Computed values

a-Ga-Zn-O (cation ratio Ga:Zn = 1:2), O atom (bonded to 1 Ga and 2 Zn; 2.93 Å from the defect) at an O vacancy holding one H (charge +1; as H on metal; the missing O was bonded to 1 Ga and 2 Zn; nearest metals Ga at 1.8 Å, Zn at 1.9 Å, Zn at 2.4 Å, Zn at 3.3 Å and Zn at 3.4 Å)
functional: r2SCAN
remark: such values missed their lab check; a learned potential made the glass; the sign means little, as η is near 1
NQCC C_Q for ¹⁷O: 3.65 MHz
quadrupole asymmetry parameter η: 0.90

a-In-Ga-O (cation ratio In:Ga = 1:5), O atom (bonded to 1 In and 2 Ga; 3.53 Å from the defect) at an O vacancy (charge +2; the missing O was bonded to 1 In and 2 Ga; nearest metals Ga at 1.9 Å, In at 2.2 Å, Ga at 2.3 Å, Ga at 3.2 Å and Ga at 3.3 Å)
functional: LAK on r2SCAN geometries
remark: such values missed their lab check; a learned potential made the glass
NQCC C_Q for ¹⁷O: 5.36 MHz

amorphous In-Ga-Zn oxide (In:Ga:Zn = 1:2:1), O atom (bonded to 2 Ga and 1 Zn; 3.07 Å from the defect) at interstitial H (charge -1; as a hydroxyl; nearest metals Ga at 2.4 Å, Ga at 2.5 Å, In at 3.1 Å, Ga at 3.3 Å and Ga at 3.3 Å)
functional: LAK on r2SCAN geometries
remark: such values missed their lab check; a learned potential made the glass; metals trap two of the electrons, and in HSE06 such forms are almost never as stable as charge +1; includes a lasting rearrangement of the glass
NQCC C_Q for ¹⁷O: 3.95 MHz

non-crystalline In–Ga–Zn oxide with [In]:[Ga]:[Zn] = 2:1:3, O atom (bonded to 1 In and 3 Zn; to 2 In and 2 Zn without the defect; 3.02 Å from the defect) at an O vacancy (charge +2; the missing O was bonded to 1 Ga and 3 Zn; nearest metals Zn at 2.3 Å, Zn at 2.4 Å, Zn at 2.6 Å, Ga at 3.0 Å and Zn at 3.4 Å)
functional: HSE06 on r2SCAN geometries
remark: such values missed their lab check; a learned potential made the glass
NQCC C_Q for ¹⁷O: 2.34 MHz

a-Ga-Zn-O (cation ratio Ga:Zn = 2:1), O atom (bonded to 2 Ga and 1 Zn; 3.93 Å from the defect) at interstitial H (charge -1; as a hydroxyl; nearest metals Ga at 2.3 Å, Zn at 2.4 Å, Ga at 2.5 Å, Ga at 2.5 Å and Zn at 2.7 Å)
functional: LAK on r2SCAN geometries
remark: such values missed their lab check; a learned potential made the glass; metals trap two of the electrons; includes a lasting rearrangement of the glass
NQCC C_Q for ¹⁷O: 5.30 MHz

non-crystalline In–Ga–Zn oxide with [In]:[Ga]:[Zn] = 3:2:1, O atom (bonded to 2 In and 2 Ga; 3.23 Å from the defect) at an O vacancy with one H 2.9 Å away (charge -1; as H on metal; the missing O was bonded to 1 In, 1 Ga and 2 Zn; the metals nearest to the vacant site are Ga at 1.7 Å, In at 1.9 Å, Zn at 2.2 Å, Zn at 2.3 Å and In at 3.6 Å)
functional: r2SCAN
remark: such values missed their lab check; a learned potential made the glass; it may ionize in a larger cell; metals trap two of the electrons, and in HSE06 such forms are almost never as stable as charge +1
NQCC C_Q for ¹⁷O: 2.85 MHz
quadrupole asymmetry parameter η: 0.49

a-In-Zn-O (cation ratio In:Zn = 1:1), O atom (bonded to 4 In; 3.68 Å from the defect) at an O vacancy holding two H (charge +2; as one H on metal and a hydroxyl; the missing O was bonded to 3 In; nearest metals In at 1.9 Å, In at 2.3 Å, In at 2.7 Å, Zn at 3.3 Å and Zn at 3.4 Å)
functional: LAK on r2SCAN geometries
remark: such values missed their lab check; a learned potential made the glass; includes a lasting rearrangement of the glass; the sign means little, as η is near 1
NQCC C_Q for ¹⁷O: 0.72 MHz

non-crystalline In–Ga–Zn oxide with [In]:[Ga]:[Zn] = 1:3:6, O atom (bonded to 1 In, 1 Ga and 1 Zn; 2.90 Å from the defect) at an O vacancy (charge 0; the missing O was bonded to 1 In, 1 Ga and 2 Zn; nearest metals Zn at 1.6 Å, Zn at 1.7 Å, In at 2.2 Å, Ga at 2.4 Å and Zn at 2.8 Å)
functional: HSE06 on r2SCAN geometries
remark: such values missed their lab check; a learned potential made the glass
NQCC C_Q for ¹⁷O: 5.67 MHz